Calculated properties

monoclinic potassium hexabromostannate(IV) by r2SCAN+rVV10 -> single-crystal elastic constant C46 1.6 GPa
Y2Ni3IrAs4 (yttrium nickel iridium arsenide) in P-4m2, No. 115 by r2SCAN -> formation energy -0.81 eV atom⁻¹
CoI2F2 in Cmmm, No. 65 by r2SCAN+U+rVV10 -> dNN(Co–F) 1.76 angstrom, dNN(Co–I) 2.87 angstrom
nickelous nitrate (Ni(NO3)2) in R-3, No. 148 by HSE06 -> computed E_gap 4.94 eV
Mg12PdIn3 in P4/mmm by r2SCAN -> plasma frequency 6.28 eV, root-mean-square Fermi velocity 9.29 ×10⁵ m/s, electrical resistivity times electron MFP 12.1 ×10⁻¹⁶ Ω m², lowest Drude plasma frequency 5.79 eV, highest plasma frequency ωp in any direction 6.50 eV, best-axis ρλ 11.3 ×10⁻¹⁶ Ω m²
GaCrTeO6 in P4_2nm, No. 102 by HSE06 -> computed E_gap 3.57 eV
RbMnTe2 (rubidium manganese telluride) in I-4m2, No. 119 by r2SCAN+rVV10 -> orbital-resolved DOS at EF for Mn 3d (eV⁻¹ per Mn atom) 0.19, orbital-resolved DOS at EF for Te 5s (eV⁻¹ per Te atom) 0.006, orbital-resolved DOS at EF for Te 5p (eV⁻¹ per Te atom) 0.62
ZrGeMoO6 in P4_2nm, No. 102 by r2SCAN+U -> per-atom electron population of the occupied Mo(4d) states 3.7, occupied Mo 4d band center relative to the valence band maximum -3.72 eV, per-atom electron population of the occupied O(2p) states 4.9, occupied O 2p band center relative to the valence band maximum -3.73 eV